Calculated properties

1. Al(CH3CH(CH2)CH3)3 adsorbed on Al/Ni-terminated NiAl(110) precovered with 2.4 Me-amd per nm², 1.64 nm² cell, Me-amd: N,N'-dimethylacetamidinate: RPBE//rev-vdW-DF2 (remark: the same calculation in rev-vdW-DF2 missed its lab check on clean surfaces; it may split as it lands; an adsorbed state may be short-lived; it binds differently on the clean surface) change in E_ads with respect to the pristine surface (positive = less strongly bound) 0.04 eV
2. N2 adsorbed on (CH3)3CN-precovered Mo(110) with 2.9 (CH3)3CN per nm², supercell area of 1.75 nm²: RPBE//rev-vdW-DF2 (remark: the same calculation in rev-vdW-DF2 missed its lab check on clean surfaces; the clean surface's cell may differ in width) change in E_ads with respect to the pristine surface (positive = less strongly bound) 0.30 eV
3. Rh(acac)(CO)2 on Rh(111) pre-covered with 15.9 Zn atoms per nm², 1.57 nm² cell, acac: acetylacetonate: RPBE//rev-vdW-DF2 (remark: the same calculation in rev-vdW-DF2 missed its lab check on clean surfaces; it binds differently on the clean surface) change in E_ads with respect to the pristine surface (positive = less strongly bound) 1.13 eV
4. adsorbed CH3CHI on Ru(0001) bearing 1.3 preadsorbed 2,4-dimethylpentadienyl (dmpd) groups per nm², 1.59 nm² cell, dmpd: 2,4-dimethylpentadienyl: r²SCAN+rVV10//rev-vdW-DF2 (remark: the same calculation in rev-vdW-DF2 missed its lab check on clean surfaces; the clean surface's cell may differ in width) change in E_ads with respect to the pristine surface (positive = less strongly bound) -1.39 eV
5. Ir(CH2CHCHCH2)Cp adsorbed on Ir(111) precovered with 1.9 (Cp) per nm², supercell area of 1.61 nm²: RPBE//rev-vdW-DF2 (remark: the same calculation in rev-vdW-DF2 missed its lab check on clean surfaces; the layer has a lower arrangement that the search missed; it binds differently on the clean surface) change in E_ads with respect to the pristine surface (positive = less strongly bound) 0.15 eV
6. Al(CH3)3 adsorbed on Al/Sc-terminated Al3Sc(111) precovered with 8.6 CH3 per nm², 1.16 nm² cell: optB88-vdW//rev-vdW-DF2 (remark: the same calculation in rev-vdW-DF2 missed its lab check on clean surfaces; it binds differently on the clean surface) change in E_ads with respect to the pristine surface (positive = less strongly bound) 0.33 eV
7. MoCl4* on Si-terminated tetragonal MoSi2(112) with Cl* preadsorbed at 8.1 nm⁻², supercell area of 1.24 nm²: r²SCAN+rVV10//rev-vdW-DF2 (remark: the same calculation in rev-vdW-DF2 missed its lab check on clean surfaces; the surface itself rearranges; it may split as it lands; the layer has a lower arrangement that the search missed; may include a further rebuilding of the surface; it binds differently on the clean surface) change in E_ads with respect to the pristine surface (positive = less strongly bound) 2.29 eV
8. Co(CH3N(CH2)CH2CH2N(CH3)CH3) adsorbed on Al/Co-terminated CoAl(110) precovered with 2.2 I per nm², 0.91 nm² cell: r²SCAN+rVV10//rev-vdW-DF2 (remark: the same calculation in rev-vdW-DF2 missed its lab check on clean surfaces; the energy of spin polarization is rev-vdW-DF2's; the slab's lower magnetic state isn't used) change in E_ads with respect to the pristine surface (positive = less strongly bound) -0.06 eV